Computed values

compound	method	remark	dissociation energy at 0 K [eV]
the gas-phase dissociation BCl2(NSi2H6)⁻ → BCl2⁻ + NSi2H6	ωB97M-V//ωB97X-D3(BJ)	not checked against measurements; the ion is at best metastable	4.41